DFT results

Within DFT-PBEsol, NaFe2BiO6 (R3) (spins alternating (0001) planes) (remark: doubtful: the gap is so narrow that the bands may be crossed or inverted) is found to have a calculated electronic band gap of 0.07 eV. CuSbS (Pmn21) (on the lattice of CuSbSe) was studied in DFT-HSE06, where its D(E) averaged from about 0.2 eV below to about 0.2 eV above E_F equals 0.261 states/eV per atom.